Calculated properties

| compound | space group | method | result |
|---|---|---|---|
| Ag2B2SeS3 | C2 | r²SCAN | band-gap shift per unit pressure -35.6 meV/GPa; calculated band gap volume deformation potential 3.11 eV; calculated logarithmic volume derivative of the minimum direct bandgap 3.05 eV; bulk modulus under hydrostatic loading 87.3 GPa |
| KSr4(BO3)3 | Ama2 | r²SCAN | band-gap shift per unit pressure 73.4 meV/GPa; calculated band gap volume deformation potential -6.14 eV; calculated logarithmic volume derivative of the minimum direct bandgap -6.04 eV; bulk modulus under hydrostatic loading 83.7 GPa |
| InPd2Hf2Sb | I-42d | r²SCAN | band-gap shift per unit pressure 5.6 meV/GPa; calculated band gap volume deformation potential -0.74 eV; calculated logarithmic volume derivative of the minimum direct bandgap -0.74 eV; bulk modulus under hydrostatic loading 131 GPa |
| C6H10O6 | C2 | r²SCAN+rVV10 | band-gap shift per unit pressure -101 meV/GPa; calculated band gap volume deformation potential 1.60 eV; calculated logarithmic volume derivative of the minimum direct bandgap 1.53 eV; bulk modulus under hydrostatic loading 15.8 GPa |
| BiGaO3 | Pcca | r²SCAN | band-gap shift per unit pressure -1.3 meV/GPa; calculated band gap volume deformation potential 0.11 eV; calculated logarithmic volume derivative of the minimum direct bandgap -0.55 eV; bulk modulus under hydrostatic loading 88.8 GPa |
| C12H7BrN2O2S | P-1 | r²SCAN+rVV10 | band-gap shift per unit pressure -70.4 meV/GPa; calculated band gap volume deformation potential 0.90 eV; calculated logarithmic volume derivative of the minimum direct bandgap 0.94 eV; bulk modulus under hydrostatic loading 12.8 GPa |
| AgGeTeO6 | C2/c | r²SCAN | band-gap shift per unit pressure 3.6 meV/GPa; calculated band gap volume deformation potential -0.37 eV; calculated logarithmic volume derivative of the minimum direct bandgap -0.34 eV; d ln M/d ln V -0.14; bulk modulus under hydrostatic loading 100 GPa |
| K2Na(CO3)(HCO3)·2H2O | Pnma | r²SCAN+rVV10 | band-gap shift per unit pressure 127 meV/GPa; calculated band gap volume deformation potential -3.12 eV; calculated logarithmic volume derivative of the minimum direct bandgap -3.13 eV; bulk modulus under hydrostatic loading 24.6 GPa |